Simulation summary

Task: estimate the rev-vdW-DF2 result for the WO₂Br/W(110) adsorption system (remark: this method missed its lab check on binding energies).
Answer: harmonic-oscillator adsorption free energy at 10 Pa, 200 °C -3.87 eV, harmonic-oscillator adsorption free energy at 10 Pa, 300 °C -3.57 eV and harmonic-oscillator adsorption free energy at 10 Pa, 400 °C -3.27 eV

Task: estimate the RPBE//rev-vdW-DF2 result for cyclopentadiene adsorbed on Ru(101̄5) (remark: the same calculation in rev-vdW-DF2 missed its lab check on binding energies).
Answer: harmonic-oscillator adsorption free energy at 10 Pa, 200 °C -0.29 eV, harmonic-oscillator adsorption free energy at 10 Pa, 300 °C -0.01 eV and harmonic-oscillator adsorption free energy at 10 Pa, 400 °C 0.25 eV

Task: estimate the rev-vdW-DF2 result for Ru(C6H6)(chd) adsorbed on Ru/Si-terminated CsCl-type RuSi(110) (chd: 1,3-cyclohexadiene) (remark: this method missed its lab check on binding energies).
Answer: harmonic-oscillator adsorption free energy at 10 Pa, 200 °C 0.51 eV, harmonic-oscillator adsorption free energy at 10 Pa, 300 °C 0.79 eV and harmonic-oscillator adsorption free energy at 10 Pa, 400 °C 1.06 eV

Task: estimate the RPBE//rev-vdW-DF2 result for the AlHCl₂/Mo(110) adsorption system (remark: the same calculation in rev-vdW-DF2 missed its lab check on binding energies; some starts fell apart, so it may be short-lived).
Answer: harmonic-oscillator adsorption free energy at 10 Pa, 200 °C -0.41 eV, harmonic-oscillator adsorption free energy at 10 Pa, 300 °C -0.16 eV and harmonic-oscillator adsorption free energy at 10 Pa, 400 °C 0.09 eV

Q: What does rev-vdW-DF2 give for Ru(C6H6)(chd) adsorbed on Al-terminated RuAl(100) (chd: 1,3-cyclohexadiene) (remark: this method missed its lab check on binding energies)?
A: The harmonic-oscillator adsorption free energy at 10 Pa, 200 °C is 0.70 eV, the harmonic-oscillator adsorption free energy at 10 Pa, 300 °C is 0.97 eV and the harmonic-oscillator adsorption free energy at 10 Pa, 400 °C is 1.23 eV.

Q: What does rev-vdW-DF2 give for AlHF2 adsorbed on Al/Co-terminated CoAl(110) (remark: this method missed its lab check on binding energies)?
A: The harmonic-oscillator adsorption free energy at 10 Pa, 200 °C is -1.38 eV, the harmonic-oscillator adsorption free energy at 10 Pa, 300 °C is -1.13 eV and the harmonic-oscillator adsorption free energy at 10 Pa, 400 °C is -0.88 eV.

Task: estimate the rev-vdW-DF2 result for Al(CH3CH(CH2)CH3)2Cp adsorbed on Al-terminated Al3Ti(110) (remark: this method missed its lab check on binding energies).
Answer: harmonic-oscillator adsorption free energy at 10 Pa, 200 °C 0.58 eV, harmonic-oscillator adsorption free energy at 10 Pa, 300 °C 0.87 eV and harmonic-oscillator adsorption free energy at 10 Pa, 400 °C 1.16 eV

Task: estimate the optB88-vdW//rev-vdW-DF2 result for Al(N(CH3)2)2Cp adsorbed on Al-terminated θ-CuAl2(001) (remark: the same calculation in rev-vdW-DF2 missed its lab check on binding energies).
Answer: harmonic-oscillator adsorption free energy at 10 Pa, 200 °C -1.08 eV, harmonic-oscillator adsorption free energy at 10 Pa, 300 °C -0.75 eV and harmonic-oscillator adsorption free energy at 10 Pa, 400 °C -0.42 eV